Formula, Functional, Remark, Result
P-3m1 BaMg2Sb2(10-11) on P42/mnm ZnSb2O6(100), r²SCAN+rVV10 with HSE06 band edges, -, valence offset (film less substrate) 3.29 eV; conduction offset (film less substrate) 1.64 eV
P63/mmc Mg(0001) on R-3m Ca2PI(0001), r²SCAN+rVV10 with HSE06 band edges, this method failed a lab check: a barrier's change between two metals on one substrate, electron barrier 0.409 eV; hole barrier 1.92 eV
P-3m1 HfSe2(0001) on C2/c Ta2O5(110), r²SCAN+rVV10 with HSE06 band edges, -, valence offset (film less substrate) 0.859 eV; conduction offset (film less substrate) -2.83 eV
Ta3Nb on amorphous HfO2, r²SCAN with HSE06 band edges, a learned potential made the glass; doubtful, hole barrier 4.14 eV
Fm-3m BaO(100) on R-3m MgAl2Se4(0001), r²SCAN+rVV10, -, work of separation 0.262 J/m²; shortest distance across 3.59 Å; interface dipole -0.226 eV
monolayer MoTe2 on Re(0001), r²SCAN+rVV10 with HSE06 band edges, "this method failed a lab check: a barrier's change between two contacts, against spectra", electron barrier 0.590 eV; hole barrier 0.786 eV
CaZrO₃(001)/InP(110) heterostructure, r²SCAN+rVV10 with HSE06 band edges, -, valence offset (film less substrate) -3.02 eV; conduction offset (film less substrate) 1.23 eV
β-Al₀.₅In₀.₂₅Ga₁.₂₅O₃–β-(AlₓGa₁₋ₓ)₂O₃ (x = 0.25) heterointerface (substrate: β-Ga₂O₃(010)), a dielectric-dependent hybrid + SOC, this method failed a lab check: barrier for holes, hole barrier from the first layer into the second 0.0342 eV
"Si(110)/Ge(110), fit 3", r²SCAN+rVV10, -, work of separation 3.00 J/m²; shortest distance across 2.41 Å; interface dipole 0.0995 eV
a-ZrO₂ with a Lu₃Hf metal gate, r²SCAN, a learned potential made the glass; this method failed a lab check: effective work function on HfO₂, effective work function 3.58 eV
"I4/mcm Ni2B(110) on Fm-3m PbS(100), fit 2", r²SCAN+rVV10 with HSE06 band edges, this method failed a lab check: a barrier's change between two metals on one substrate, hole barrier 0.469 eV
"ZrTe₂(0001)/Zn₂SnO₄(011) [spinel (111)], fit 2", r²SCAN+rVV10, this method failed a lab check: work of separation, work of separation 0.319 J/m²